DFT results

With DFT-r2SCAN, we obtain for NaCu5S3 (space group P6322) an average volume per atom of 16.1 A^3/atom.

With DFT-HSE06, we obtain for Lu3O4Cl (space group R-3m) a calculated direct band gap of 5.18 eV and a density of 8.54 g/cm³.